Ta on W's site next to a vacancy of S in 2H-WS2 [P63/mmc] (2H polytype, at the measured lattice, charge -1, atom: S with 2 W at 2.38 Å and 1 Ta at 2.41 Å, 2.4 Å from the defect) was studied in r2SCAN ΔSCF (remark: such values missed their lab check, which had only other elements), where its S 2p binding energy shift with respect to the pristine bulk equals -0.82 eV, its S 2p BE shift due to initial-state effects, relative to the perfect lattice equals -0.86 eV and its final-state contribution to the S 2p core-level shift relative to the perfect crystal equals 0.04 eV.